Computed values

Task: estimate the LAK result for Li2B4O7 (space group I41cd).
Answer: ΔEf -2.56 eV atom⁻¹
Experiment gives Li2B4O7 (I41cd) a formation enthalpy of -3377 kJ/mol, or -2.692 eV/atom (tetragonal).

Task: estimate the r²SCAN0 result for RbSn2Br5 (space group I4/mcm).
Answer: ΔEf -1.18 eV atom⁻¹

Task: estimate the PBEsol result for Na2Be4(B2O5)(BO3)2 (space group P1).
Answer: ΔEf -2.55 eV atom⁻¹

Q: What does optB86b-vdW give for orthorhombic perovskite SmScO3?
A: The ΔEf is -3.73 eV atom⁻¹.

Q: What does BLYP give for B2 CoAl (space group Pm-3m)?
A: The ΔEf is -0.59 eV atom⁻¹.
Experimentally, CoAl (Pm-3m) has a formation enthalpy of -110 kJ/mol.

Task: estimate the HSE06 result for rocksalt YS.
Answer: ΔEf -2.18 eV atom⁻¹

Task: estimate the LAK result for FeSi-type OsSi (space group P213).
Answer: ΔEf -0.34 eV atom⁻¹
As measured, OsSi (P213) has a formation enthalpy of -65.2 kJ/mol (298 K).

Q: What does MS2 give for ottemannite Sn2S3?
A: The ΔEf is -0.48 eV atom⁻¹.
Experimentally, Sn2S3 (Pnma) has a formation enthalpy of -63 kcal/mol, or -0.546 eV/atom (298 K).